Computed values

## WMn2Si (Fm-3m), Ta substitutional on W (Ta_{W}), 1-in-8 replacement
r2SCAN+SOC results
D(E) averaged from about 0.4 eV below to about 0.4 eV above EF: 0.521 states/eV per atom

## Ag2W2O7 (P-1), Mo substituting for W (5-fold site), 1 in 8
DFT (PBEsol) results
substitution energy: 0.7 eV

## Cd4ZnS5 (R3m)
Stillinger-Weber (force field) results
isotropic shear modulus μ (Hill approximation): 40.96 GPa
aggregate Young's modulus Y (VRH): 102.5 GPa
C11: 127.9 GPa
C12: 40.40 GPa
C13: 37.62 GPa
C33: 130.3 GPa

## L12 Ni3Sn (Pm-3m), Ca substitutional on Ni (Ca_{Ni}), 4.17% Ca doping
DFT (r2SCAN) results
cell parameter a: 3.738 Å
average distance from the dopant site to its 12 nearest neighbors: 2.763 Å
change in cell volume per atom: 4.052 %

## BeZnTe2(110) (I-42d), 6.2 Å thick film
PET-OMAD-S+D3(BJ) (machine-learned potential) results
surface energy γ: 0.7 J/m²

## Pb2SnS3(110) (Pmmn), 11.7 Å thick film
DFT (PBEsol) results
IP: 4.4 eV

## CdSbP (C2)
DFT (r2SCAN) results
directional harmonic mean hole mass ⟨1/mh*⟩⁻¹: 0.188 m_0

## TaSnSe2(11-20) (P-6m2), 8.5 Å thick film
DFT (r2SCAN) results
work function Φ: 4.3 eV